Simulation summary

TaVW4 in P4/mmm, neutral antisite Ta on the W sublattice (Ta_W) (next to 4 Ta, 1 V and 9 W), 24-atom simulation cell, with respect to the elemental phases
functional: DFT (PBEsol)
formation energy: 0.17 eV

ordered GaTe0.5Se0.25S0.25, neutral vacant Ga site (Vac_Ga) (site 5 of 8) in a sheet, 32-atom simulation cell, with respect to the elemental phases
functional: DFT (r2SCAN)
formation energy: 2.56 eV

ordered InSe0.75S0.25 in Pm, neutral vacant S site (Vac_S), 32-atom simulation cell, with respect to the elemental phases
functional: PET-OMat-S+D3(BJ) (machine-learned potential)
formation energy: 2.48 eV

Al2NP in R3m, neutral Al vacancy (4-fold site), 52-atom cell, from the pure elements
functional: rev-vdW-DF2
remark: doubtful
formation energy: 1.80 eV